DFT results

At the TM level, a CrAl$_3$(0001) slab (space group P6$_3$/mmc, No. 194) (9.1 Å thick film) shows a WF of 4.46 eV.
According to HSE06 hybrid DFT, a Hf$_2$AsP(11-20) slab (space group P6$_3$/mmc, No. 194) (5.5 Å thick film) has a WF of 3.95 eV.
According to DFT-LDA, a ZrIn$_3$(100) slab (space group I4/mmm, No. 139) (4.2 Å thick film) has a WF of 4.19 eV.
At the HSE06 hybrid DFT level, the (110) surface of NpTe (space group Fm-3m) (10.8 Å film) shows a WF of 3.05 eV.
At the TM level, a (101) film of Hf$_5$AlPb$_2$ (approximately 7 Å thick, with Sn on the outermost Pb sites) shows a WF of 3.76 eV.
According to AM05, a Mn$_4$RhCo$_3$(100) slab (space group I4/mmm, No. 139) (8.1 Å thick film) has a WF of 4.52 eV.
At the DFT (PBEsol) level, a Zr$_2$PtSi$_2$(100) slab (space group Immm, No. 71) (7.6 Å thick film) shows a WF of 4.18 eV.
According to DFT (PBEsol), a BaYCo$_4$P$_4$(101) slab (space group P4/mmm, No. 123) (10.6 Å thick film) has a WF of 4.49 eV.
According to DFT (PBEsol), a Pd$_5$Au$_2$Sb(100) slab (space group I4/mmm, No. 139) (6.1 Å thick film) has a WF of 5.00 eV.
According to DFT (PBEsol), a MnFe$_4$Ni(010) slab (space group Amm2, No. 38) (8.5 Å thick film) has a WF of 4.14 eV.
According to r2SCAN meta-GGA, a neutral S vacancy (site 3 of 6) in a sheet of Hf2S3Se (36-atom cell) has a WF of 4.78 eV.
At the HSE06 hybrid DFT level, a Pt$_4$NiAg(101) slab (space group P4/mmm, No. 123) (10.7 Å thick film) shows a WF of 4.88 eV.